Calculations on TaC in Fm-3m with r²SCAN yield a bulk density of states at the Fermi energy of 0.300 states/(eV atom).